Computed values

monoclinic HfO$_{2}$, (S$_\text{O}$ + Sr$_\text{Hf}$) complex, charge -1, spin 1/2, on the O site with 3 Hf at a mean 2.08 Å, about C1 symmetry, nucleus: O with 3 Hf at 2.09 to 2.15 Å, 2.56 Å from the atom with the most spin by PBEsol on HSE06 geometries (remark: this charge is never the stable one) → ¹⁷O Fermi contact term -8.14 MHz, uniaxial hyperfine constant b of the oxygen-17 nucleus (A∥ = a + 2b) -7.42 MHz, net spin within the atom's Voronoi cell 0.048 electrons
θ-Al$_{2}$O$_{3}$, (V$_\text{O}$ + V$_\text{O}$) complex, charge -1, spin 1/2, on the O site with 3 Al at a mean 1.83 Å and the O site with 3 Al at a mean 1.79 Å, about C1 symmetry, nucleus: O with 4 Al at 1.84 to 2.00 Å, 4.42 Å from the atom with the most spin by PBEsol on HSE06 geometries → ¹⁷O Fermi contact term -44.9 MHz, uniaxial hyperfine constant b of the oxygen-17 nucleus (A∥ = a + 2b) -2.62 MHz, ¹⁷O quadrupole coupling constant -0.56 MHz, net spin within the atom's Voronoi cell 0.025 electrons